A hydrogen interstitial in calcium tungstate [#88] was studied in the study of a defect (r2SCAN, against HSE06's band edges), where its defect's formation energy in mid-gap, under the growth that favours it equals 1.00 eV.

Within HSE, Zn2PBr [#33] is found to have a volume of 24 Å³ per atom.

GaAlTe2 [R3m] was studied in r2SCAN+rVV10, where its volume equals 31 Å³ per atom.

BiPb2TlLi8O12 [#3] was studied in r²SCAN, where its shear modulus equals 47 GPa and its Young's modulus equals 121 GPa.